We ran EAM (force field) on rhombohedral Al$_{2}$Co$_{2}$Cu [R$\bar{3}$m] and found that its volume is 13 Å³ per atom. We ran rev-vdW-DF2 on orthorhombic B$_{3}$InN$_{4}$ [Pmm2] and found that its volume is 11 Å³ per atom. When hexagonal AgK$_{5}$Se$_{3}$ [P$\bar{6}$2m] (+1.5% biaxial strain in the (0001) plane) is calculated with PET-OMat-S (machine-learned potential), the volume is 39 Å³ per atom. As measured, Ni2Th (P6/mmm) has a = 3.95, c = 3.83 Å (AlB2 type, X-ray diffraction). When AlB2-type Ni$_{2}$Th is calculated with r2SCAN, the lattice constant a is 4.075 Å, the lattice constant c is 3.778 Å, the density is 10.68 g/cm³ and the mean distance to the nearest neighbour is 2.574 Å.